one silver atom replacing a host atom 4.0 Å beneath the (0001) face of ferromagnetic cobalt; rev-vdW-DF2 (remark: this method missed its lab check on pure metals); substitution energy of Ag for Co relative to solid Ag and ferromagnetic bulk Co: 1.58 eV
gaseous SnMe(vinyl), name: methyl(vinyl)tin; ωB97X-D3(BJ); ZPVE: 2.087 eV
gaseous SiPh(OMe)2, name: dimethoxo(phenyl)silicon; ωB97M-V//ωB97X-D3(BJ); Si 3p weight in the excess-electron MO of the relaxed anion: 48 %; Si 3s weight in the excess-electron MO of the relaxed anion: 24 %; C 2p weight in the excess-electron MO of the relaxed anion: 11 %; O 2p weight in the excess-electron MO of the relaxed anion: 8 %; r.m.s. radius of the attached electron's orbital in the geometry-optimised anion: 1.9 Å
pseudomorphic Co/Ti(0001), 3 ML film; r2SCAN+rVV10 (remark: the slab's magnetism may be an artefact); surface work function: 4.21 eV; shortest bond from the contact layer to a substrate Ti atom: 2.48 Å; abs(μ_spin) per atom (Hirshfeld, top layer): 2.10 μB; surface d-band center vs. E_F, top layer: -1.87 eV